First-principles data

Crystal; Symmetry; Case; Theory; Remark; Result
a bilayer of BiTeCl (Cl-Bi-Te from the bottom) on BiTeCl (Te-Bi-Cl from the bottom) midway between AbC AcB and AbC BaC stacking; -; sites lettered from the bottom, anions in capitals; rev-vdW-DF2; "not checked against measurements; sensitive to the choice of valence shells"; "energy relative to AbC AcB stacking 24.33 meV per unit cell; interlayer spacing between the facing atomic planes 2.873 Å"
one Cr atom on free-standing graphene with a single C vacancy, at 2% biaxial tension; -; -; rev-vdW-DF2 on r2SCAN+rVV10 geometries; the same calculation in r2SCAN+rVV10 missed its lab check; "energy relative to an adatom on the pristine sheet (at its deepest site) -6.41 eV; energy relative to an adatom on the pristine sheet (at the transition state for passing through) -3.73 eV"
antipolar orthorhombic (Pbca) Hf0.25Zr0.75O2 doped with 6.25 cat.% Ti; -; stress-free, one quasi-random Zr23Hf7Ti2O64 cell; HSE06 on r2SCAN+rVV10 geometries; not checked against measurements; "highest filled level relative to the polar Pca21 phase's (aligned at the anions) -0.12 eV; lowest empty level relative to the polar Pca21 phase's (aligned at the anions) -0.13 eV"
orthorhombic antipolar ZrO2 (space group No. 61, Pbca) containing lanthanum on 6.25% of its cation sites and charge-balancing oxygen vacancies on 1.56% of its O sites; -; clamped to the polar phase's (111) plane at -2% biaxial strain, in its own lowest orientation, one quasi-random Zr30La2O63 cell; LDA; not checked against measurements; "shortest edge of the pseudocubic cell 4.979 Å; middle edge of the pseudocubic cell 5.033 Å; longest edge of the pseudocubic cell 5.199 Å"
Zr at the coincidence interface of Ru(0001) with Ti-terminated TiN(111); -; substituting on the most compressed Ru site, one solute atom per 1.01 nm², matched at 16:13 surface cells, rotated by 13.9°, TiN strained by 0.3% and 0.3%; r2SCAN; "not checked against measurements; an idealized interface, with no sites tried inside the TiN"; segregation energy from a substitutional site in bulk Ru (negative if bound) -0.08 eV
gaseous Ti(OMe)4(SMe2); -; name: (dimethyl sulfide)tetramethoxotitanium; binary-encounter-Bethe (BEB) theory on Hartree-Fock orbitals with an ωB97M-V threshold; not checked against measurements; "total electron-impact ionization cross section at 10 eV 0.258 Å²; total electron-impact ionization cross section at 12 eV 0.800 Å²; total electron-impact ionization cross section at 15 eV 3.15 Å²; total electron-impact ionization cross section at 20 eV 8.93 Å²; total electron-impact ionization cross section at 30 eV 18.4 Å²; total electron-impact ionization cross section at 50 eV 26.9 Å²"
CH2CHCHCH/HfN(100) with mixed Hf/N termination; -; -; rev-vdW-DF2; -; "net Bader charge on the adsorbate -1.50 e; work function change on adsorption (one adsorbate per 1.03 nm²) 0.59 eV; highest harmonic wavenumber of the adsorbate 2982 cm-1"
amorphous Si2N2O with 1.7 NH2, 3.4 OH and 3.4 NH per nm², after adsorbing 5.1 HF per nm²; -; 1.18 nm² cell; r2SCAN+rVV10; "a rebuilt layer, which a real surface needn't reach; from a provisional projection; one patch of a glass that a learned potential made; the starting surface has a lower form"; "mean ICOHP of the intact back bonds to Si before the modification (surface N bonded to 1 H of the added atoms) -8.20 eV; mean ICOHP of the intact back bonds to Si after the modification (surface N bonded to 1 H of the added atoms) -8.54 eV"
single molybdenum adatom on a bare InAs(110) surface; -; -; HSE06//r2SCAN+rVV10; "the same calculation in r2SCAN+rVV10 missed its lab check on barriers; the adatom is metastable, as it's lower once it enters or rearranges the surface; it may sink or react before it hops; it lies within the top layers, so is no ordinary adatom; functionals disagree on its spin"; hopping diffusion barrier in the easiest direction 0.601 eV
monoclinic ZrO2; -; defect pair of a silicon atom occupying a zirconium lattice site and an interstitial fluorine atom, charge -1, C1 symmetry, local vibrational mode: the 4th highest of 4; r2SCAN; -; "share of the mode's kinetic energy (on an O 1.62 Å from the defect's Si) 0.60; share of the mode's kinetic energy (on the defect's Si) 0.13; share of the mode's kinetic energy (on an O 1.59 Å from the defect's Si) 0.10; share of the mode's kinetic energy (on the defect's F) 0.10; share of the mode's kinetic energy (on an O 1.60 Å from the defect's Si) 0.05"
α-quartz SiO2; P3_221, No. 154; defect pair of a sulfur atom occupying an oxygen lattice site and a silicon-site vacancy, charge -1, spin 1/2, about C1 symmetry, nucleus: O with 1 S at 1.63 Å and 1 Si at 1.65 Å, 1.63 Å from the atom with the most spin; HSE06; this charge is never the stable one; "isotropic ¹⁷O hyperfine coupling a -3.88 MHz; axial ¹⁷O hyperfine coupling b (A∥ = a + 2b) -12.9 MHz; quadrupole coupling eQVzz/h of ¹⁷O -10.0 MHz; field-gradient asymmetry η 0.30; net spin on the atom (in its Voronoi cell) 0.067 electrons; net s spin on the atom (in its PAW sphere) 0.001 electrons"
amorphous 5:1:6 indium-gallium-zinc oxide; -; nearest metal to an H on metal at an O vacancy holding one H (charge +1); r2SCAN; "such values missed their lab check; a learned potential made the glass"; "size of the quadrupole coupling C_Q of ⁷¹Ga (mean over 6 sites where that is Ga) 16.3 MHz; size of the quadrupole coupling C_Q of ⁷¹Ga (lowest of 6 sites where that is Ga) 13.5 MHz; size of the quadrupole coupling C_Q of ⁷¹Ga (highest of 6 sites where that is Ga) 20.4 MHz; scatter (1σ) of the size of the quadrupole coupling C_Q of ⁷¹Ga (over 6 sites where that is Ga) 2.6 MHz"
clean α-Al2O3(0001) slab; -; "surface Al atom (bonded to 3 O, and to Br of the adsorbate; 0.2 Å above the adsorbate-free surface's top heavy atom) beside intact adsorbed Br2, coverage 0.73 per nm²"; PBEsol ΔSCF on r2SCAN+rVV10 geometries; its lab check passed, but had no case like this; core-level Al 2p3/2 binding-energy shift (relative to the substrate's own line) 0.23 eV
Si_C substitutional defect near the SiO2-on-4H-SiC polar-face interfaces (model 3); -; 0.7 Å into the 4H-SiC from interface 1, the Si face, (0001), of 4H-SiC against SiO2, at a site bonded to 4 Si; HSE06; one site in one model; "net spin moment (charge state +1) 1 μB; length of the Si atom's shortest bond, to Si (charge state +1) 2.205 Å; intrinsic atomic orbital (IAO) charge of the Si atom (charge state +1) -0.18 e; largest Hirshfeld spin of one atom, on Si (charge state +1) 0.21 μB"
wurtzite ZnO; P63mc; Ag on Zn's site next to Na on Zn's site, charge -1, spin 1/2, about Cs symmetry, nucleus: Zn with 4 O at 1.92 to 1.98 Å, 3.11 Å from the atom with the most spin, mean of 2 alike; PBEsol on HSE06 geometries; sensitive to the k-mesh; "quadrupole coupling eQVzz/h of ⁶⁷Zn -10.9 MHz; net spin on the atom (in its Voronoi cell) 0.008 electrons"
zinc blende ZnS with Mg on 16.7% of the cation sites; -; stress-free, one quasi-random Zn40Mg8S48 cell; LDA; the same calculation in HSE06 missed its lab check; calculated band gap (counting any defect levels) 2.28 eV
isolated Co adatom on Co(0001) with 0.25 ML O; -; -; RPBE; "not checked against measurements; the search for paths was incomplete; the added element's arrangement is assumed"; hopping diffusion barrier in the easiest direction 0.423 eV
Pd interstitial in a-Ta40W35Si25; -; relaxed from the largest voids, mean over sites; r2SCAN; a learned potential made the glass; "Bader charge of Pd (at the easiest hop's saddle) -1.22 e; Bader volume of Pd (at the easiest hop's saddle) 18.1 Å³; magnetic moment of Pd (at the easiest hop's saddle) 0 μB; distance from Pd to its nearest atom (at the easiest hop's saddle) 2.31 Å"
SiH2(GeH3)-H cluster modelling SiGe, with its Si-H bond oxidized by H2O2 + HCl in aqueous solution; -; 3 further explicit waters, etchant at 1 mol/L, its parts already together, one-step oxidation; ωB97M-V/SMD//B3LYP-D4; "this method missed its lab check; probably too high, as this functional overestimates saddles with a long O-O bond"; "Gibbs energy barrier at 25 °C (largest rise from the reactants or any minimum reached first) 143.4 kJ/mol; log10 of the Eyring rate per bond in s⁻¹ (25 °C, 1 mol/L of preassociated etchant) -12.3"
Ti substituting for Cu at the coincidence interface of Al-terminated θ-CuAl2(001) with TiN(001); -; one solute atom per 0.72 nm², matched at 1:4 surface cells, rotated by 0°, TiN strained by 0.3% and 0.3%; r2SCAN; "not checked against measurements; an idealized interface, with no sites tried inside the TiN; may depend strongly on the coverage"; free-surface segregation energy from a substitutional site in bulk CuAl2 (negative if bound) (solute on the TiN fracture surface) 2.15 eV
the third intermediate in the aqueous cleavage of the Ti-O bond of Ti(OSiH3)2(OH)-OSiH3 (a cluster model of a silicate of Ti) by H2O2 (keeping its O-O bond); -; "3 further explicit waters, etchant at 1 mol/L, a path on which the metal first binds the new group; at this point: with the bond whole and a new group other than water on the metal"; ωB97M-V/SMD//B3LYP-D4; -; "Ti-O Wiberg bond order (bond to the leaving group) 0.77; intrinsic atomic orbital charge on the central Ti 1.46 e; intrinsic atomic orbital charge on the leaving O -0.92 e"
cubic N1 Ta1; Fm-3m, No. 225; cleavage along the (110) plane, a cut that shares one atomic plane's atoms between the two sides, with N outermost on one side and Ta on the other, reconstructed in a cell of 3.11 × 8.79 Å; r2SCAN; "not checked against measurements; in r2SCAN the structure is unstable, or nearly so, even before it's strained; may depend on the slab's thickness; r2SCAN probably overstates the clean faces' magnetism; the clean faces are a reconstruction, which may need heat to form; the slab may have begun to change phase, so it may depend on the thickness; the slab has begun to turn into another phase"; relaxed work of separation (both faces together, for the lowest structure found in r2SCAN) 1.915 J/m²
InF3(01-12) slab; -; ligand transfer F* + Ga(CH3)3 → CH3* + GaF(CH3)2, which hands CH3 to a top In atom (originally bonded to 6 F), 1.17 nm² cell; HSE06-D3(BJ)//r2SCAN+rVV10; "r2SCAN+rVV10 missed its lab check on barriers; a higher saddle may lie on the way; the barrier may be largely the molecule's release from another site; the saddle may be that of another motion"; "transition-state energy (relative to the separated reactants) -0.55 eV; reverse barrier (from the adsorbed products) 0.67 eV"
amorphous 4:1:1 indium-gallium-zinc oxide; -; "In atom (bonded to 6 O; 3.87 Å from the defect) at interstitial H (charge -1; as H on metal; nearest metals In at 1.9 Å, In at 2.0 Å, In at 2.7 Å, In at 2.9 Å and In at 3.5 Å)"; r2SCAN; "such values missed their lab check, which had only other elements; a learned potential made the glass; usually not the lowest form at this charge"; "quadrupole coupling C_Q of ¹¹⁵In -210 MHz; field-gradient asymmetry η 0.51"